We ran DFT (PBEsol) on the (100) surface of Sc₂Se₂Te (Immm) (slab thickness = 5.9 Å) and found that its specific surface energy is 0.97 J/m2.
When the (110) surface of Zn₁₃Ni (C2/m) (slab thickness = 12.0 Å) is calculated with BEEF-vdW (remark: doubtful: it includes the strain energy of another functional's geometry), the specific surface energy is 0.67 J/m2.
We ran HSE06 hybrid DFT on the (010) surface of Si2C (P2/m) (7.7 Å film) (remark: doubtful: it includes the strain energy of another functional's geometry) and found that its specific surface energy is 2.01 J/m2.
We ran optPBE-vdW on the (11-20) surface of Mn3Fe3Co (R3m) (6.1 Å film) (remark: not the ground state; doubtful: it includes the strain energy of another functional's geometry) and found that its specific surface energy is 2.71 J/m2.
We ran EAM (force field) on the (100) surface of AlCu₅Co (I4mm) (slab thickness = 5.2 Å) (remark: doubtful: the cells may differ in a second way, such as a distortion that only some of them made, so their differences needn't come from the stated change) and found that its specific surface energy is 1.61 J/m2.
We ran DFT (PBEsol) on the (101̄1) surface of Ga₄Mn₃ (R3̄m) (slab thickness = 7.1 Å) and found that its specific surface energy is 1.63 J/m2.
When the (112̄0) surface of Ba₂NH (P3̄m1) (slab thickness = 9.6 Å) is calculated with SCAN (remark: doubtful: it includes the strain energy of another functional's geometry), the specific surface energy is 0.62 J/m2.
We ran r2SCAN+SOC on the (100) surface of AlIn₂N₂As (Imm2) (slab thickness = 3.7 Å) and found that its specific surface energy is 0.67 J/m2.